crystal	symmetry	method	energy of mixing ΔE_mix (reference states: Ge3N4 and Hf3N4, both in space group Fd-3m) [meV atom⁻¹]
cubic HfGe5N8	F-43m	mBEEF	88.71